* 4H-SiC, iridium interstitial defect (Ir$_{\mathrm{i}}$), spin-polarized, total moment 0 μB at charge state +1 and 1 μB at charge state 0: HISS (remark: such values missed their lab check) FWHM at 0 K of the luminescence from electron capture by a centre of charge +1 0.30 eV, PL FWHM (0 K, hole capture, initial charge 0) 0.37 eV
* monoclinic HfO2 (space group P21/c), Bi on Hf's site, net spin 0 μB at charge +1 and 1 μB at charge 0: HISS (remark: one charge is never the lowest (negative U); such values missed their lab check) FWHM at 0 K of the luminescence from electron capture by a centre of charge +1 0.68 eV
* β-Si$_{3}$N$_{4}$ (space group P6$_{3}$/m, No. 176), substitutional rhodium on the silicon site (Rh$_{\mathrm{Si}}$), spin-polarized, total moment 0 μB at charge state +1 and 1 μB at charge state 0: HSE06 (remark: such values missed their lab check) FWHM at 0 K of the luminescence from electron capture by a centre of charge +1 0.53 eV
* c-Si, tin-vacancy complex (Sn$_{\mathrm{Si}}$–Va$_{\mathrm{Si}}$), spin-polarized, total moment 1 μB at charge state -1 and 0 μB at charge state -2: r²SCAN (remark: it has rearranged away from the named sites; one charge would lose its carrier to a band; such values missed their lab check) PL FWHM (0 K, hole capture, initial charge -2) 0.06 eV
* monoclinic ordered Hf$_{0.5}$Zr$_{0.5}$O$_{2}$ (space group Pc, No. 7), vacant oxygen site (Va$_{\mathrm{O}}$), on the O sublattice with 2 Hf and 2 Zr neighbours, average bond length 2.19 Å, total magnetization 0 μB for q = 0 and 1 μB for q = -1, in a metastable structure at q = 0: HISS (remark: the host also self-traps holes; such values missed their lab check) PL FWHM (0 K, hole capture, initial charge -1) 0.51 eV
* diamond-cubic Ge (space group Fd-3m), O on Ge's site, net spin 1 μB at charge -1 and 0 μB at charge -2: HISS (remark: it has rearranged away from the named sites; such values missed their lab check) FWHM at 0 K of the luminescence from electron capture by a centre of charge -1 0.10 eV, PL FWHM (0 K, hole capture, initial charge -2) 0.11 eV
* β-Ga$_{2}$O$_{3}$ (space group C2/m, No. 12), nitrogen interstitial defect (N$_{\mathrm{i}}$), spin-polarized, total moment 1 μB at charge state +4 and 0 μB at charge state +3: HISS (remark: the same atoms are lower as another defect; such values missed their lab check) FWHM at 0 K of the luminescence from electron capture by a centre of charge +4 0.71 eV
* wurtzite GaN (space group P63mc), Pt on Ga's site, net spin 1 μB at charge +2 and 2 μB at charge +1: r²SCAN (remark: such values missed their lab check) FWHM at 0 K of the luminescence from electron capture by a centre of charge +2 0.33 eV
* alpha-quartz SiO2 (space group P3221), interstitial Ir, net spin 0 μB at charge +3 and 1 μB at charge +2, in a metastable form at charge +2: DD-r²SCAN (remark: a lower electronic state was found; an unsure charge correction; such values missed their lab check) FWHM at 0 K of the luminescence from electron capture by a centre of charge +3 0.60 eV
* cubic C (space group Fd-3m, No. 227), arsenic substitutional (As$_{\mathrm{C}}$), spin-polarized, total moment 0 μB at charge state +1 and 1 μB at charge state 0: HSE06 (remark: such values missed their lab check) PL FWHM (0 K, hole capture, initial charge 0) 0.24 eV
* w-AlN, nitrogen-on-aluminum antisite (N$_{\mathrm{Al}}$), spin-polarized, total moment 2 μB at charge state -2 and 1 μB at charge state -3, not the lowest-energy structure but a metastable one at charge state -3: r²SCAN (remark: such values missed their lab check) PL FWHM (0 K, hole capture, initial charge -3) 0.53 eV
* monoclinic ZrO2 (space group P21/c), Rh on Zr's site, net spin 1 μB at charge -4 and 0 μB at charge -5, in a metastable form at charge -5: HSE06 (remark: one charge is never the lowest (negative U); it has rearranged away from the named sites; a lower electronic state was found; one vibration describes it poorly; the host also self-traps holes; such values missed their lab check) PL FWHM (0 K, hole capture, initial charge -5) 0.40 eV